Simulation summary

Sc$_{6}$InN$_{7}$ in R-3m, +0.75% uniaxial strain along [11-20] by PBE (remark: doubtful: the gap is so narrow that the bands may be inverted) => mean electron effective mass 0.34 m_e
Ca$_{3}$BN$_{3}$ in P4/mmm, +2.25% uniaxial strain along [100] by PBEsol => mean electron effective mass 0.35 m_e
ordered Ba$_{0.5}$Sr$_{0.5}$HfO$_{3}$ in P4/mmm, +2% uniaxial strain along [001], other dimensions held by AM05 => mean electron effective mass 0.47 m_e
Hf2ZrTiS8 in P-42m, at 5 GPa by PBE (remark: doubtful) => mean electron effective mass 0.59 m_e
Ga4TeSe2S in P3m1, P3m1 order with 12% unlike pairs by PBE+D3(BJ) => mean electron effective mass 0.12 m_e
Ge3Si7 in R3m, -0.8% biaxial strain in the (010) plane by GFN1-xTB (tight binding) (remark: doubtful: the gap is so narrow that the bands may be inverted) => mean electron effective mass 0.35 m_e
GaIn3O6 in Cm, +1.6% biaxial strain in the (001) plane by LDA => mean electron effective mass 0.16 m_e
YLuAl2O6 in P-3m1, +2% biaxial strain in the (10-10) plane, other dimensions held by r2SCAN => mean electron effective mass 0.39 m_e